Simulation summary

| compound | space group | case | theory | remark | result |
|---|---|---|---|---|---|
| Co-Ni-Pt compound Co4Ni5Pt | Amm2, No. 38 | - | GGA-PBEsol | doubtful: it relaxed to a cell whose proportions differ from the given one's by over 8% | computed Eg 0.00 eV |
| Cu2FeAlO4 | P-3m1 | (10-10) surface, 7.3 Å film | HSE | - | computed Eg 1.16 eV |
| MnO8SbSn2 | Cmmm, No. 65 | Sn-site Bi, 1 out of 4 | GGA-PBEsol | - | N(E) within ~0.4 eV of EF 0.148 states/eV per atom; spin polarisation of the electronic states near the Fermi level 42.09 %; net spin magnetic moment per cell 6.989 μB; largest local spin magnetic moment μ_spin 3.131 μB |
| BaHgMgNSr | Pmmm, No. 47 | - | BEEF-vdW | - | formation energy from the elements -0.42 eV atom⁻¹ |
| Fe-Co-Pt compound FeCo2Pt | P4mm, No. 99 | (110) surface plane, 5.6 Å thick layer | HSE | doubtful: it includes the strain energy of another functional's geometry | surface energy σ 1.89 J/m2 |
| C5Ge3Si6Sn2 | Pm, No. 6 | neutral Ge on the Sn site (next to 2 C), vs. pure elements, 32 atoms/cell | GGA-PBEsol | - | energy of formation -1.02 eV |
| yttrium nickel fluoride (YNiF5) | C2/c, No. 15 | - | HSE | not the ground state | formation energy from the elements -3.51 eV atom⁻¹ |
| Ca-Ga-Bi compound Ca2GaBi4 | I4/mmm, No. 139 | neutral Ga on the Bi site, vs. pure elements, 28 atoms/cell | HSE | doubtful: it includes the strain energy of another functional's geometry | energy of formation 0.63 eV |
| AsS2 | P21, No. 4 | S-site Ga (site 3 of 8), 1 out of 16 | DFT-LDA | - | net spin magnetic moment per cell 0.969 μB; largest local spin magnetic moment μ_spin 0.078 μB |
| titanium vanadium molybdenum oxide (TiV2MoO6) | R3, No. 146 | - | r²SCAN | doubtful | largest local spin magnetic moment μ_spin 1.965 μB |
| molybdenum(IV) telluride (MoTe2) | P-6m2, No. 187 | two-dimensional crystal, 4-layer | OFR2 | doubtful | direction-averaged hole mass mh (harmonic mean) 2.671 mₑ |
| calcium ruthenium platinum silicide (Ca2RuPt3Si4) | P-4m2, No. 115 | neutral Pt on the Si site (site 2 of 3), vs. pure elements, 30 atoms/cell | PET-OMAD-S (machine-learned potential) | - | energy of formation 0.98 eV |
| Cu-Al compound Cu2Al3 | P-3m1, No. 164 | - | BEEF-vdW | - | N(E) within ~0.4 eV of EF 0.267 states/eV per atom |
| zirconium cobalt nickel germanide (ZrCo3Ni3Ge6) | P31m, No. 157 | neutral Ni vacancy, vs. pure elements, 39 atoms/cell | GGA-PBEsol | - | energy of formation 0.96 eV |
| Sr-Pt-Zn compound SrPtZn | P-6m2, No. 187 | (11-20) surface plane, 6.5 Å thick layer | r²SCAN | - | E_vac − EF 3.28 eV |
| barium titanium niobium oxide (BaTi2Nb2O6) | P4/mmm, No. 123 | neutral O vacancy (3-fold site), vs. pure elements, 33 atoms/cell | HSE | - | energy of formation 5.47 eV |
| Ta-Ni-Cu compound TaNi4Cu | F-43m, No. 216 | - | PBEsol+DMFT | - | largest persistent d-electron local moment in the paramagnet 0.078 μB; max. d-shell μ_inst 1.020 μB |
| NiAu6Cu5 | Immm | (001) surface, 6.0 Å film | GGA-PBEsol | - | surface energy σ 1.46 J/m2 |
| Mg-Cd-Hf-Bi compound MgCd3Hf4Bi4 | Amm2, No. 38 | - | PET-OMat-S (machine-learned potential) | - | transverse elastic wave velocity in the polycrystal 1.423 km s⁻¹; Debye temperature derived from elastic moduli 162.1 K |
| Pd-Au-Sn compound Pd4AuSn | C2/m, No. 12 | (100) surface plane, 12.5 Å thick layer | GGA-PBEsol | - | N(E) within ~0.2 eV of EF 0.456 states/eV per atom |
| Pb3S2Se | P21/m, No. 11 | - | r2SCAN+rVV10 | - | conduction-band effective mass 0.17 mₑ |
| CdMg3S2Se2Te4Zn4 | P1, No. 1 | - | HSE | - | computed Eg 2.49 eV |
| Au-In-Sn-Bi compound Au3InSnBi | R3, No. 146 | - | TM | - | N(E) within ~0.4 eV of EF 0.424 states/eV per atom |
| La-Zn-Al compound LaZn2Al2 | I4/mmm, No. 139 | Al-site Ga, 1 out of 10 | PET-OMat-S (machine-learned potential) | - | ΔE_sub -0.08 eV |
| sodium hexachlorozirconate(IV) (Na2ZrCl6) | R-3, No. 148 | two-dimensional crystal, 1 monolayer | HSEsol | - | electron affinity χ 3.99 eV |
| rubidium gold selenide (RbAu3Se2) | P-3m1, No. 164 | - | r²SCAN | - | formation energy from the elements -0.50 eV atom⁻¹ |
| barium cerium nitride (BaCeN2) | P63/mmc, No. 194 | neutral Ce vacancy, vs. pure elements, 32 atoms/cell | HSE | doubtful: it includes the strain energy of another functional's geometry | energy of formation 11.05 eV |
| Ba-Ca-Zn compound BaCaZn | P4/nmm, No. 129 | (110) surface plane, 10.9 Å thick layer | HSEsol | doubtful: it includes the strain energy of another functional's geometry | surface energy σ 0.47 J/m2 |
| barium lanthanum ruthenium germanide (BaLaRu2Ge2) | P4mm, No. 99 | neutral Ge vacancy (site 1 of 2), vs. pure elements, 24 atoms/cell | HSE | doubtful: it includes the strain energy of another functional's geometry | energy of formation 3.59 eV |
| Ca3OSi | Imma, No. 74 | O-site H, 1 out of 6 | r²SCAN | - | lattice parameter along the a axis 6.649 Å; lattice parameter b 9.422 Å; lattice constant c 6.682 Å; mean distance between the dopant and its 6 nearest neighbours 2.451 Å; relative change in volume per atom 0.901 % |
| rubidium manganese iodide (RbMnI3) | P63/mmc, No. 194 | Mn-site Co, 1 out of 6 | r²SCAN | - | ΔE_sub 2.14 eV |
| aluminium tetraoxycarbide (Al4CO4) | Cmc21, No. 36 | Al-site Nb (site 3 of 3), 12.5% Nb-doped | PBEsol+DMFT | - | largest persistent d-electron local moment in the paramagnet 1.748 μB; max. d-shell μ_inst 2.125 μB |